HSE06 run on PdPtSeBr₂ (space group Cm, #8) finished: calculated electronic band gap = 1.64 eV
PBE run on PtB (space group P-3m1) finished: calculated electronic band gap = 0.00 eV
HSE06 run on K₂TiO₃ (space group Cmcm, #63) finished: calculated electronic band gap = 5.19 eV
r2SCAN run on MgZr₂C (space group P6₃/mmc, #194) finished: calculated electronic band gap = 0.00 eV